DFT results

Ba2CaSiO5 (space group P-42m)
functional: DFT-LDA
mean atomic volume: 15.8 Å³/atom

RuW3CN3 (space group Amm2)
functional: HSE06 hybrid DFT
mean atomic volume: 10.1 Å³/atom